First-principles data

compound & case & method & remark & result \\
\hline
rock salt GaN with Mg on 8.33% of the cation sites and Ge on 8.33% of the cation sites & stress-free, one quasi-random Ga40Mg4Ge4N48 cell & HSE06 on r2SCAN+rVV10 geometries & not checked against measurements & valence band offset relative to the wurtzite phase (anion-aligned) -0.04 eV; ΔE$_{c}$ relative to wurtzite (anion-aligned) -0.87 eV \\
OH-terminated α-cristobalite SiO$_{2}$(101) with 4.9 single Si-OH groups per nm² & band of the bend of OH bonded to Si (mixed with the Si-O stretch of OH bonded to Si; motion of the slab's own bonds; 2 modes per cell) at the reacting site before the step Mo(CO)6 → Mo(CO)5* + CO, 1.6 nm² cell & r2SCAN+rVV10 & such values missed their lab check in r2SCAN+rVV10 & intensity-weighted band center in the harmonic approximation 982 cm⁻¹ \\
an O vacancy with added N near the interface of amorphous HfO2 on amorphous Al2O3 & 0.1 Å into the amorphous Al2O3 from interface 1 & HSE06 & one site in one model; its depth differs with its charge; this method missed its lab check & one third of the trace of the 14N hyperfine tensor A, atom with the most spin, charge state +2 29.6 MHz \\
gas-phase ligand exchange via proton transfer HfI$_{4}$ + (CH$_{3}$)$_{3}$CNH$_{2}$ → Hf((CH$_{3}$)$_{3}$CNH)I3 + HI & - & transition-state theory with Eckart tunneling on ωB97M-V//ωB97X-D3(BJ) & this method missed its lab check on rates & log₁₀ reaction probability per collision (100 °C, high-pressure limit) -12.5; log₁₀ reaction probability per collision (200 °C, high-pressure limit) -11.1; log₁₀ reaction probability per collision (300 °C, high-pressure limit) -10.1; log₁₀ reaction probability per collision (400 °C, high-pressure limit) -9.4 \\